Computed values

first intermediate in the aqueous cleavage of the Si-H bond of SiF3-H by water, 3 further explicit waters, in pure water, associative path; at this point: adduct by ωB97M-V/SMD//B3LYP-D4 -> Si–H(leaving group) Wiberg bond index 0.83, intrinsic atomic orbital (IAO) charge on the Si center 1.80 e, IAO atomic charge on the departing H atom -0.25 e, Wiberg bond order of the new Si–O bond 0.57
intermediate in the aqueous cleavage of the Si-H bond of SiH(SiH3)2-H (a cluster model of silicon) by F⁻, 4 further explicit waters, etchant at 1 mol/L, associative path; at this point: adduct by ωB97M-V/SMD//B3LYP-D4 -> Si–H(leaving group) Wiberg bond index 0.76, intrinsic atomic orbital (IAO) charge on the Si center 0.42 e, IAO atomic charge on the departing H atom -0.28 e, Wiberg bond order of the new Si–F bond 0.26
second transition state in the aqueous cleavage of the Si-H bond of Si(SiH3)(NH2)(OH)-H (a cluster model of silicon with nitrogen) by F⁻, 3 further explicit waters, etchant at 1 mol/L, associative path; at this point: H transfer by ωB97M-V/SMD//B3LYP-D4 -> Si–H(leaving group) Wiberg bond index 0.88, intrinsic atomic orbital (IAO) charge on the Si center 1.20 e, IAO atomic charge on the departing H atom -0.20 e
first transition state in the aqueous oxidation of the Si-H bond of Si(OH)F2-H by HO2⁻, 3 further explicit waters, etchant at 1 mol/L, multistep oxidation; at this point: Si-O forms by ωB97M-V/SMD//B3LYP-D4 (remark: the vibrations don't confirm a saddle) -> Si–H(leaving group) Wiberg bond index 0.84, intrinsic atomic orbital (IAO) charge on the Si center 1.80 e, IAO atomic charge on the departing H atom -0.22 e, WBI(Si–O, forming) 0.03
second transition state in the aqueous cleavage of the Si-H bond of Si(SiH3)(CH3)(OH)-H (a cluster model of silicon with carbon) by HF, 3 further explicit waters, etchant at 1 mol/L, associative path; at this point: Si-H breaks and H transfer by ωB97M-V/SMD//B3LYP-D4 -> Si–H(leaving group) Wiberg bond index 0.39, intrinsic atomic orbital (IAO) charge on the Si center 1.31 e, IAO atomic charge on the departing H atom -0.30 e
second transition state in the aqueous cleavage of the Si-H bond of SiH(SiH3)2-H (a cluster model of silicon) by H2F3⁻, 3 further explicit waters, etchant at 1 mol/L, associative path; at this point: Si-H breaks and 2 H transfers by ωB97M-V/SMD//B3LYP-D4 -> Si–H(leaving group) Wiberg bond index 0.36, intrinsic atomic orbital (IAO) charge on the Si center 0.60 e, IAO atomic charge on the departing H atom -0.31 e
the second intermediate in the aqueous cleavage of the Si-H bond of Si(GeH3)2F-H (a cluster model of SiGe) by HF2⁻, 3 further explicit waters, etchant at 1 mol/L, associative path; at this point: adduct by ωB97M-V/SMD//B3LYP-D4 -> Si–H(leaving group) Wiberg bond index 0.78, intrinsic atomic orbital (IAO) charge on the Si center 1.14 e, IAO atomic charge on the departing H atom -0.28 e
the first intermediate in the aqueous cleavage of the Si-H bond of SiH3-H by OH⁻, 3 further explicit waters, etchant at 1 mol/L, associative path; at this point: adduct by ωB97M-V/SMD//B3LYP-D4 -> Si–H(leaving group) Wiberg bond index 0.80, intrinsic atomic orbital (IAO) charge on the Si center 0.66 e, IAO atomic charge on the departing H atom -0.30 e, Wiberg bond order of the new Si–O bond 0.34
the second transition state in the aqueous cleavage of the Si-H bond of Si(SiH3)2(OH)-H (a cluster model of silicon) by water, 3 further explicit waters, in pure water, associative path; at this point: Si-H breaks and H transfer by ωB97M-V/SMD//B3LYP-D4 -> Si–H(leaving group) Wiberg bond index 0.41, intrinsic atomic orbital (IAO) charge on the Si center 0.95 e, IAO atomic charge on the departing H atom -0.33 e
second transition state in the aqueous cleavage of the Si-H bond of Si(OH)-H on an edge of a ten-atom cage cut from silicon and capped with H, as on a (100) face (a cluster model of silicon) by HF, 3 further explicit waters, etchant at 1 mol/L, associative path; at this point: Si-H breaks and H transfer by ωB97M-V/SMD//B3LYP-D4 -> Si–H(leaving group) Wiberg bond index 0.37, intrinsic atomic orbital (IAO) charge on the Si center 1.04 e, IAO atomic charge on the departing H atom -0.30 e
second transition state in the aqueous oxidation of the Si-H bond of Si(AsH2)(SiH3)(OH)-H (a cluster model of silicon with arsenic) by H2O2, 3 further explicit waters, etchant at 1 mol/L, multistep oxidation; at this point: H-O forms, Si-H breaks, O-O breaks and H transfer by ωB97M-V/SMD//B3LYP-D4 -> Si–H(leaving group) Wiberg bond index 0.58, intrinsic atomic orbital (IAO) charge on the Si center 0.95 e, IAO atomic charge on the departing H atom -0.19 e
the first transition state in the aqueous oxidation of the Si-H bond of SiH(SiH3)2-H (a cluster model of silicon) by HO2⁻, 1 further explicit water, etchant at 1 mol/L, multistep oxidation; at this point: Si-O forms by ωB97M-V/SMD//B3LYP-D4 -> Si–H(leaving group) Wiberg bond index 0.84, intrinsic atomic orbital (IAO) charge on the Si center 0.29 e, IAO atomic charge on the departing H atom -0.23 e, WBI(Si–O, forming) 0.17
the first transition state in the aqueous cleavage of the Si-H bond of Si(OH)3-H by HF2⁻, 3 further explicit waters, etchant at 1 mol/L, associative path; at this point: Si-F forms and H transfer by ωB97M-V/SMD//B3LYP-D4 -> Si–H(leaving group) Wiberg bond index 0.82, intrinsic atomic orbital (IAO) charge on the Si center 1.67 e, IAO atomic charge on the departing H atom -0.25 e, WBI(Si–F, forming) 0.22
intermediate in the aqueous oxidation of the Si-H bond of Si(SiH3)F2-H (a cluster model of silicon) by HO2⁻, 3 further explicit waters, etchant at 1 mol/L, multistep oxidation; at this point: adduct by ωB97M-V/SMD//B3LYP-D4 -> Si–H(leaving group) Wiberg bond index 0.85, intrinsic atomic orbital (IAO) charge on the Si center 1.32 e, IAO atomic charge on the departing H atom -0.23 e, Wiberg bond order of the new Si–O bond 0.53
second transition state in the aqueous cleavage of the Si-H bond of Si(OSiH3)3-H (a cluster model of silicon's native oxide) by OH⁻ with N(CH3)4⁺, 3 further explicit waters, etchant at 1 mol/L, its parts already together, associative path; at this point: Si-H breaks by ωB97M-V/SMD//B3LYP-D4 -> Si–H(leaving group) Wiberg bond index 0.20, intrinsic atomic orbital (IAO) charge on the Si center 1.83 e, IAO atomic charge on the departing H atom -0.42 e
intermediate in the aqueous oxidation of the Si-H bond of Si(OH)-H on an edge of a ten-atom cage cut from silicon and capped with H, as on a (100) face (a cluster model of silicon) by peracetic acid, 3 further explicit waters, etchant at 1 mol/L, multistep oxidation; at this point: adduct by ωB97M-V/SMD//B3LYP-D4 -> Si–H(leaving group) Wiberg bond index 0.93, intrinsic atomic orbital (IAO) charge on the Si center 0.64 e, IAO atomic charge on the departing H atom -0.12 e
second transition state in the aqueous oxidation of the Si-H bond of Si(OSiH3)(SiH3)(OH)-H (a cluster model of silicon with oxygen) by HO2⁻, 3 further explicit waters, etchant at 1 mol/L, multistep oxidation; at this point: H-O forms, Si-H breaks and O-O breaks by ωB97M-V/SMD//B3LYP-D4 (remark: probably too high, as this functional overestimates saddles with a long O-O bond) -> Si–H(leaving group) Wiberg bond index 0.52, intrinsic atomic orbital (IAO) charge on the Si center 1.32 e, IAO atomic charge on the departing H atom -0.18 e
second transition state in the aqueous oxidation of the Si-H bond of Si(OH)F2-H by peracetic acid, 3 further explicit waters, etchant at 1 mol/L, multistep oxidation; at this point: H transfer by ωB97M-V/SMD//B3LYP-D4 -> Si–H(leaving group) Wiberg bond index 0.83, intrinsic atomic orbital (IAO) charge on the Si center 1.72 e, IAO atomic charge on the departing H atom -0.24 e
intermediate in the aqueous cleavage of the Si-H bond of Si(OSiH3)3-H (a cluster model of silicon's native oxide) by water (helped by ethylenediamine), 3 further explicit waters, etchant at 1 mol/L, associative path; at this point: adduct by ωB97M-V/SMD//B3LYP-D4 -> Si–H(leaving group) Wiberg bond index 0.79, intrinsic atomic orbital (IAO) charge on the Si center 1.61 e, IAO atomic charge on the departing H atom -0.25 e
third transition state in the aqueous cleavage of the Si-H bond of Si(GeH3)F2-H (a cluster model of SiGe) by F⁻, 3 further explicit waters, etchant at 1 mol/L, associative path; at this point: Si-F forms by ωB97M-V/SMD//B3LYP-D4 -> Si–H(leaving group) Wiberg bond index 0.84, intrinsic atomic orbital (IAO) charge on the Si center 1.33 e, IAO atomic charge on the departing H atom -0.24 e, WBI(Si–F, forming) 0.14
second transition state in the aqueous cleavage of the Si-H bond of SiH(SiH3)2-H (a cluster model of silicon) by OH⁻, no further explicit waters, etchant at 1 mol/L, associative path; at this point: Si-H breaks and H transfer by ωB97M-V/SMD//B3LYP-D4 -> Si–H(leaving group) Wiberg bond index 0.15, intrinsic atomic orbital (IAO) charge on the Si center 0.64 e, IAO atomic charge on the departing H atom -0.66 e
intermediate in the aqueous cleavage of the Si-H bond of Si(GeH3)2F-H (a cluster model of SiGe) by F⁻, 3 further explicit waters, etchant at 1 mol/L, associative path; at this point: adduct by ωB97M-V/SMD//B3LYP-D4 -> Si–H(leaving group) Wiberg bond index 0.91, intrinsic atomic orbital (IAO) charge on the Si center 0.89 e, IAO atomic charge on the departing H atom -0.18 e
the second transition state in the aqueous cleavage of the Si-H bond of Si(OH)F2-H by HF2⁻, 3 further explicit waters, etchant at 1 mol/L, associative path; at this point: Si-F forms and H transfer by ωB97M-V/SMD//B3LYP-D4 -> Si–H(leaving group) Wiberg bond index 0.80, intrinsic atomic orbital (IAO) charge on the Si center 1.73 e, IAO atomic charge on the departing H atom -0.28 e, WBI(Si–F, forming) 0.19
first transition state in the aqueous cleavage of the Si-H bond of Si(SiH3)(NH2)(OH)-H (a cluster model of silicon with nitrogen) by HF2⁻, 3 further explicit waters, etchant at 1 mol/L, associative path; at this point: Si-F forms by ωB97M-V/SMD//B3LYP-D4 -> Si–H(leaving group) Wiberg bond index 0.88, intrinsic atomic orbital (IAO) charge on the Si center 1.15 e, IAO atomic charge on the departing H atom -0.19 e, WBI(Si–F, forming) 0.11